Computed values

According to r²SCAN with spin–orbit coupling, Nb3Al2N in P4_132, cubic (crystal structure from r2SCAN) has a resistivity–mean free path product, constant-λ approximation of 38.1 ×10⁻¹⁶ Ω m².
According to DFT (PBEsol), PbTaS2 in P6_3/mmc, hexagonal (crystal structure from r2SCAN) has a ρ₀λ product along a (constant mean free path approximation) of 16.3 ×10⁻¹⁶ Ω m², a ρ₀λ product along c (constant mean free path approximation) of 47.9 ×10⁻¹⁶ Ω m² and a ρ·λ (constant-MFP model, with ρ taken as 3/Tr σ) of 20.9 ×10⁻¹⁶ Ω m².
At the hybrid DFT (HSE06) level, ScNiSn in P-62m (r2SCAN structure) shows a ρ₀λ product along a (constant mean free path approximation) of 183 ×10⁻¹⁶ Ω m², a ρ₀λ product along c (constant mean free path approximation) of 10.1 ×10⁻¹⁶ Ω m² and a ρ·λ (constant-MFP model, with ρ taken as 3/Tr σ) of 27.2 ×10⁻¹⁶ Ω m².
According to r²SCAN with spin–orbit coupling, ScRh3C in Pm-3m (r2SCAN structure) (remark: its Fermi surface is small, so slight doping could change this greatly) has a resistivity–mean free path product, constant-λ approximation of 220 ×10⁻¹⁶ Ω m².
According to r²SCAN with spin–orbit coupling, LuAu3Al7 in R-3c (r2SCAN structure) has a ρ₀λ product along a (constant mean free path approximation) of 24.0 ×10⁻¹⁶ Ω m², a ρ₀λ product along c (constant mean free path approximation) of 58.7 ×10⁻¹⁶ Ω m² and a ρ·λ (constant-MFP model, with ρ taken as 3/Tr σ) of 29.9 ×10⁻¹⁶ Ω m².
At the r²SCAN with spin–orbit coupling level, La3Tl5 in Cmcm, orthorhombic (geometry optimized at the r²SCAN level, axis convention b < a < c) shows a ρ₀λ product along a (constant mean free path approximation) of 37.3 ×10⁻¹⁶ Ω m², a resistivity–mean free path product for transport along b, constant-λ approximation of 39.3 ×10⁻¹⁶ Ω m², a ρ₀λ product along c (constant mean free path approximation) of 41.2 ×10⁻¹⁶ Ω m² and a ρ·λ (constant-MFP model, with ρ taken as 3/Tr σ) of 39.2 ×10⁻¹⁶ Ω m².
According to DFT (PBEsol), LaPd2Si2 in I4/mmm, tetragonal (remark: not checked against measurements) has a ρ₀λ product along a (constant mean free path approximation) of 14.8 ×10⁻¹⁶ Ω m², a ρ₀λ product along c (constant mean free path approximation) of 8.49 ×10⁻¹⁶ Ω m² and a directionally averaged resistivity–mean free path product, constant-λ approximation of 11.9 ×10⁻¹⁶ Ω m².
According to DFT (r2SCAN), Ba5Al5Sn in P-6m2, hexagonal (crystal structure from r2SCAN) has a ρ₀λ product along a (constant mean free path approximation) of 44.6 ×10⁻¹⁶ Ω m², a ρ₀λ product along c (constant mean free path approximation) of 52.9 ×10⁻¹⁶ Ω m² and a ρ·λ (constant-MFP model, with ρ taken as 3/Tr σ) of 47.1 ×10⁻¹⁶ Ω m².
At the r²SCAN with spin–orbit coupling level, MgZn2-type CaCd2 (crystal structure from r2SCAN) shows a ρ₀λ product along a (constant mean free path approximation) of 18.7 ×10⁻¹⁶ Ω m², a ρ₀λ product along c (constant mean free path approximation) of 19.1 ×10⁻¹⁶ Ω m² and a ρ·λ (constant-MFP model, with ρ taken as 3/Tr σ) of 18.8 ×10⁻¹⁶ Ω m².
According to hybrid DFT (HSE06), α-nickel diarsenide (r²SCAN geometry, a < b < c setting) has a ρ₀λ product along a (constant mean free path approximation) of 80.3 ×10⁻¹⁶ Ω m², a resistivity–mean free path product for transport along b, constant-λ approximation of 70.8 ×10⁻¹⁶ Ω m², a ρ₀λ product along c (constant mean free path approximation) of 57.9 ×10⁻¹⁶ Ω m² and a ρ·λ (constant-MFP model, with ρ taken as 3/Tr σ) of 68.4 ×10⁻¹⁶ Ω m².
According to DFT (PBEsol), C14 HfOs2 (crystal structure from r2SCAN) has a ρ₀λ product along a (constant mean free path approximation) of 20.8 ×10⁻¹⁶ Ω m², a ρ₀λ product along c (constant mean free path approximation) of 11.3 ×10⁻¹⁶ Ω m² and a ρ·λ (constant-MFP model, with ρ taken as 3/Tr σ) of 16.3 ×10⁻¹⁶ Ω m².
According to DFT (r2SCAN), Li2PtGa in F-43m, cubic (remark: not checked against measurements) has a resistivity–mean free path product, constant-λ approximation of 8.62 ×10⁻¹⁶ Ω m².
At the LAK level, Pd5AgP in P4/mmm, tetragonal (crystal structure from r2SCAN) shows a ρ₀λ product along a (constant mean free path approximation) of 14.1 ×10⁻¹⁶ Ω m², a ρ₀λ product along c (constant mean free path approximation) of 12.6 ×10⁻¹⁶ Ω m² and a ρ·λ (constant-MFP model, with ρ taken as 3/Tr σ) of 13.6 ×10⁻¹⁶ Ω m².
According to DFT (PBEsol), Li2Pd3B in P4_332, cubic (crystal structure from r2SCAN) has a resistivity–mean free path product, constant-λ approximation of 22.2 ×10⁻¹⁶ Ω m².
At the hybrid DFT (HSE06) level, Ba3Cd2Sb4 in C2/m (r2SCAN structure, axes b < c < a) (remark: without dispersion, so weakly bound layers or chains may lie too far apart; its Fermi surface is small, so slight doping could change this greatly; this method found a gap on its coarse mesh, which may be false) shows a ρ·λ (constant-MFP model, with ρ taken as 3/Tr σ) of 324 ×10⁻¹⁶ Ω m².
At the DFT (r2SCAN) level, Sc3TlC in Pm-3m (r2SCAN structure) (remark: its Fermi surface is small, so slight doping could change this greatly) shows a resistivity–mean free path product, constant-λ approximation of 387 ×10⁻¹⁶ Ω m².